formula	functional	remark	Schottky barrier Φn [eV]	Schottky barrier Φp [eV]
Im-3m Ta(110)/R-3m NaScO2(10-14)	r2SCAN+rVV10 with HSE06 band edges	this method failed a lab check: a barrier's change between two metals on one substrate	1.79	3.99
Fm-3m Cu(110)/Fdd2 Ba3P4(100)	r2SCAN+rVV10 with HSE06 band edges	this method failed a lab check: a barrier's change between two metals on one substrate	0.303	0.768